DFT (r2SCAN) run on intermetallic DyAuAl (Pnma, orthorhombic) finished: Dy 5d projected DOS at the Fermi level (states/eV per Dy atom) = 0.77, Au 5d projected DOS at the Fermi level (states/eV per Au atom) = 0.083, Al 3p projected DOS at the Fermi level (states/eV per Al atom) = 0.42
DFT (r2SCAN) run on magnesium rhodium silicide (MgRh3Si7) (R-3c, rhombohedral) finished: electric field gradient Vzz at Mg = 0.49 ×10²¹ V/m², Mg quadrupolar asymmetry parameter ηQ = 0.00, size of the Mg NMR quadrupolar coupling CQ = 2.36 MHz, highest Mg NQR frequency = 0.709 MHz, electric field gradient Vzz at Rh = -1.74 ×10²¹ V/m², Rh quadrupolar asymmetry parameter ηQ = 0.14